Simulation summary

Experiment gives undoped Sc2S3 (Fddd) a band gap of 2.8 eV. At the HSE06 hybrid DFT level, the neutral oxygen interstitial (O_{i}) in Sc2S3 (scandium sesquisulfide) (C2/c, no. 15) (30-atom supercell) shows a calculated maximum gap around the Fermi energy of 2.154 eV and a calculated occupied-unoccupied gap of 2.154 eV. According to r2SCAN meta-GGA, V substituting for Ta in Ta4AlS8 (F-43m) (25% V) has a density of states within about 0.4 eV of the Fermi energy of 0.435 states/eV per atom. At the DFT-LDA level, the (001) surface of K2SnBr4 (C2/m) (15.7 Å film) shows a VBM depth below vacuum of 5.63 eV. At the DFT (PBEsol) level, Fe3Ni4Ga(100) (I4/mmm, no. 139) (d_slab = 7.1 Å) shows a density of states within about 0.2 eV of the Fermi energy of 0.907 states/eV per atom, a spin polarisation near the Fermi level of -51.94 % and a maximum atom-resolved spin moment of 2.971 μ_B.